Computed values

When In<sub>3</sub>AsS<sub>3</sub> (space group #8) is calculated with r²SCAN+rVV10, the shear modulus is 15 GPa and the Young's modulus is 39 GPa.
We ran r²SCAN+rVV10 on Ga<sub>2</sub>Ge<sub>2</sub>S<sub>7</sub> (space group #44) and found that its shear modulus is 22 GPa and its Young's modulus is 55 GPa.
We ran DFT-LDA on MgCoB4 (space group Cmmm) and found that its shear modulus is 163 GPa and its Young's modulus is 394 GPa.
When CdZnSb4 (space group P212121) is calculated with r2SCAN meta-GGA, the shear modulus is 20 GPa and the Young's modulus is 52 GPa.
We ran r2SCAN meta-GGA on AlGaO<sub>3</sub> (space group #33) and found that its shear modulus is 91 GPa and its Young's modulus is 240 GPa.
When HfBeSe<sub>2</sub> (space group #186) is calculated with r²SCAN+rVV10, the shear modulus is 59 GPa and the Young's modulus is 149 GPa.
When Au<sub>2</sub>Hf (space group #180) is calculated with r2SCAN meta-GGA, the shear modulus is 61 GPa and the Young's modulus is 163 GPa.
We ran r²SCAN+rVV10 on Os<sub>3</sub>Ge<sub>4</sub>As<sub>3</sub> (space group #229) and found that its shear modulus is 121 GPa and its Young's modulus is 297 GPa.
We ran r2SCAN meta-GGA on GaSiPN<sub>4</sub> (space group #148) and found that its shear modulus is 110 GPa and its Young's modulus is 286 GPa.
When Cs<sub>4</sub>Si<sub>4</sub>Te<sub>3</sub>Se<sub>7</sub> (space group #9) is calculated with r²SCAN+rVV10, the shear modulus is 6 GPa and the Young's modulus is 15 GPa.
We ran r2SCAN meta-GGA on La2O2(CO3) (space group Cmcm) and found that its shear modulus is 45 GPa and its Young's modulus is 118 GPa.
When La4NdRu4As2P2O6 (space group I4/mmm) is calculated with r2SCAN meta-GGA, the shear modulus is 45 GPa and the Young's modulus is 116 GPa.
When Ta<sub>2</sub>CN (space group #123) is calculated with r2SCAN meta-GGA, the shear modulus is 189 GPa and the Young's modulus is 481 GPa.
When Al<sub>2</sub>Lu<sub>3</sub>B<sub>3</sub>O<sub>12</sub> (space group #230) is calculated with r2SCAN meta-GGA, the shear modulus is 153 GPa and the Young's modulus is 378 GPa.
We ran r²SCAN+rVV10 on CaNbO3 (space group Pnma) and found that its shear modulus is 82 GPa and its Young's modulus is 214 GPa.
When BaPt2B2 (space group I4/mmm) is calculated with DFT-LDA, the shear modulus is 61 GPa and the Young's modulus is 155 GPa.